monoclinic Mg4NiPtS8 [C2/m], ε_[100] = +1.6%, uniaxial
functional: PBEsol
remark: doubtful: the average over energy may be far from the value at the Fermi level itself, and can even change the other way
DOS near E_F (about ±0.4 eV): 0.346 states/eV per atom

orthorhombic Ru3Pd3Al5Sn [Cmm2], ε_biax = +0.5% in the (001) plane
functional: TASK
DOS near E_F (about ±0.4 eV): 0.205 states/eV per atom

Ru3Pd3Al5Ge [Cmm2]
functional: PBEsol
DOS near E_F (about ±0.4 eV): 0.258 states/eV per atom

tetragonal NbIrCuAl [P4/nmm]
functional: BEEF-vdW
DOS near E_F (about ±0.4 eV): 0.672 states/eV per atom
energy difference ΔE with respect to the F-43m ordered configuration: 78.21 meV per atom

La4In5O13 [Pbam]
functional: HSE06
DOS near E_F (about ±0.4 eV): 0.080 states/eV per atom

trigonal Sn2Re2Se5Te3 [P3m1], under 2 GPa pressure
functional: vdW-DF-C09
remark: doubtful: the average over energy may be far from the value at the Fermi level itself, and can even change the other way
DOS near E_F (about ±0.4 eV): 0.576 states/eV per atom

tetragonal MoNi9Sb2 [P4/mmm]
functional: LDA
DOS near E_F (about ±0.4 eV): 0.969 states/eV per atom

trigonal Nb5TaC3N3 [P3m1]
functional: HSE06
DOS near E_F (about ±0.4 eV): 0.394 states/eV per atom

FePdB2 [Imma], spins alternating (010) planes
functional: PBEsol
DOS near E_F (about ±0.4 eV): 0.509 states/eV per atom
max. atomic spin moment m_s: 0.927 Bohr magnetons
relative energy vs. the run started from ferromagnetic order: -4.40 meV per Fe atom

monoclinic Au8Zn2Ga [C2/m]
functional: r2SCAN
DOS near E_F (about ±0.4 eV): 0.268 states/eV per atom

monoclinic LaWO4 [C2/c], ε_biax = -1% in the (010) plane
functional: PBEsol
DOS near E_F (about ±0.4 eV): 0.422 states/eV per atom
strain energy: 1.767 meV per atom
average of the two in-plane principal stresses (tension taken as positive): -2.174 GPa

rhombohedral Sn5Se6 [R-3m], ε_biax = +2% in the (0001) plane
functional: r2SCAN+rVV10
DOS near E_F (about ±0.4 eV): 0.419 states/eV per atom
strain energy: 4.554 meV per atom
average of the two in-plane principal stresses (tension taken as positive): 1.286 GPa